At the r2SCAN level, Li3N [Fm-3m] shows a density of 1.89 g/cm³, a decomposition energy (negative if stable) of 146 meV atom⁻¹ and a cohesive energy of the solid of 2.68 eV/atom. Experiment gives Li3N (P6/mmm) a density of 1.28 g/cm³. According to r2SCAN, GaAlO3 [R-3] has an electronic part of the relative permittivity at the r²SCAN level of 3.50. According to r2SCAN, trigonal NaKSiF6 [P312] (remark: without LO-TO splitting) has a highest optical phonon frequency at Γ of 716 cm-1. According to r2SCAN, monoclinic Bi2Li4O5 [P2/c] has a computed direct gap E_g^dir of 2.39 eV.